Simulation summary

crystal & case & theory & Wiberg bond index of the Sc–N bond to the leaving group & q$_{IAO}$(central Sc) [e] & charge of the departing N atom in the intrinsic atomic orbital basis [e] \\
\hline
the transition state in the aqueous cleavage of the Sc-N bond of ScF2(H2O)-NHSc(OH)2(H2O) (a cluster model of ScN) by water & 3 further explicit waters, in pure water, hydrolysis; at this point: Sc-N breaks and H transfer & ωB97M-V/SMD//B3LYP-D4 & 0.12 & 1.44 & -1.01 \\
second activated complex formed as HCl splits the scandium–nitrogen bond of Sc(OH)F(H$_{2}$O)-NHSc(OH)$_{2}$(H$_{2}$O) (a cluster mimicking ScN) in aqueous solution & 3 further explicit waters, etchant at 1 mol/L, its parts already together, a path on which the metal first binds the new group; at this point: Sc-N breaks and H transfer & ωB97M-V/SMD//B3LYP-D4 & 0.12 & 1.32 & -1.01 \\